DFT results

N2 adsorbed on Ru(0001), with a quarter layer of O in hcp hollows (2×2), coverage 0.99 per nm², intact by rev-vdW-DF2 → shortest interfacial N-Ru bond, adsorbate N to substrate Ru 1.99 Å